Calculated properties

Pt4V2O9 (C2/c); r²SCAN+U; largest local moment: 0.73 μB; magnetization: 0.00 T; energy of the lowest non-ferromagnetic order relative to the ferromagnetic state: -3 meV per magnetic atom
Sc4NiPt2 (I4/mmm); DFT (PBEsol) (remark: the magnetic order is undecided); largest local moment: 0.33 μB; magnetization: 0.12 T; spin polarization ratio at the Fermi energy (absolute value): 4 %; energy of the lowest non-ferromagnetic order relative to the ferromagnetic state: 0.0 meV per magnetic atom
FeCo5Ga2 (#123); r²SCAN+rVV10; largest local moment: 3.04 μB; magnetization: 1.38 T; spin polarization ratio at the Fermi energy (absolute value): 5 %; energy of the lowest non-ferromagnetic order relative to the ferromagnetic state: 96 meV per magnetic atom
V5O6(BO3) (#36); r²SCAN+U; largest local moment: 1.52 μB; magnetization: 0.00 T; energy of the lowest non-ferromagnetic order relative to the ferromagnetic state: -6 meV per magnetic atom
Ca4GdSe5 (#139); r2SCAN meta-GGA; largest local moment: 7.08 μB; magnetization: 0.00 T; spin polarization ratio at the Fermi energy (absolute value): 0.00 %; energy of the lowest non-ferromagnetic order relative to the ferromagnetic state: -27 meV per magnetic atom
CuMgP2O7 (P-1); r²SCAN+U; largest local moment: 0.75 μB; magnetization: 0.00 T; energy of the lowest non-ferromagnetic order relative to the ferromagnetic state: -6 meV per magnetic atom
Hf2CoIn (#123); r2SCAN meta-GGA (remark: the magnetic order is undecided); largest local moment: 1.49 μB; magnetization: 0.21 T; spin polarization ratio at the Fermi energy (absolute value): 7 %; energy of the lowest non-ferromagnetic order relative to the ferromagnetic state: 2 meV per magnetic atom
WFe (#221); r2SCAN meta-GGA; largest local moment: 2.27 μB; magnetization: 0.83 T; spin polarization ratio at the Fermi energy (absolute value): 35 %; energy of the lowest non-ferromagnetic order relative to the ferromagnetic state: 13 meV per magnetic atom
Mg6VO8 (#139); r²SCAN+U; largest local moment: 0.78 μB; magnetization: 0.00 T; energy of the lowest non-ferromagnetic order relative to the ferromagnetic state: -1 meV per magnetic atom
Ti11O18 (#1); r2SCAN meta-GGA (remark: the magnetic order is undecided); largest local moment: 0.13 μB; magnetization: 0.01 T; spin polarization ratio at the Fermi energy (absolute value): 10 %; energy of the lowest non-ferromagnetic order relative to the ferromagnetic state: 1 meV per magnetic atom
Ni7Pt (#225); r2SCAN meta-GGA; largest local moment: 0.92 μB; magnetization: 0.72 T; spin polarization ratio at the Fermi energy (absolute value): 73 %; energy of the lowest non-ferromagnetic order relative to the ferromagnetic state: 65 meV per magnetic atom
BaLa2O2 (#139); r2SCAN meta-GGA; largest local moment: 0.20 μB; magnetization: 0.00 T; spin polarization ratio at the Fermi energy (absolute value): 0.00 %; energy of the lowest non-ferromagnetic order relative to the ferromagnetic state: -26 meV per magnetic atom
1T-iron dichloride; r²SCAN+rVV10 (remark: the magnetic order is undecided); largest local moment: 3.55 μB; magnetization: 0.74 T; vs experiment: FeCl2 (hexagonal, R-3m): ordered moment 4.4 μB (for Fe, neutron diffraction); FeCl2 (phase not stated): saturation magnetisation 0.758 T (single crystal, along c, 1.3 K, field-induced saturation of a metamagnet)
LiMo2O4 (#74); r²SCAN+U+rVV10; largest local moment: 1.66 μB; magnetization: 0.00 T; energy of the lowest non-ferromagnetic order relative to the ferromagnetic state: -116 meV per magnetic atom
Ti5Ga3O (P63/mcm); r2SCAN meta-GGA (remark: the magnetic order is undecided); largest local moment: 0.38 μB; magnetization: 0.00 T; spin polarization ratio at the Fermi energy (absolute value): 0.00 %; energy of the lowest non-ferromagnetic order relative to the ferromagnetic state: -4 meV per magnetic atom
MnFe6Co2 (#12); r2SCAN meta-GGA; largest local moment: 3.30 μB; magnetization: 2.54 T; spin polarization ratio at the Fermi energy (absolute value): 58 %; energy of the lowest non-ferromagnetic order relative to the ferromagnetic state: 54 meV per magnetic atom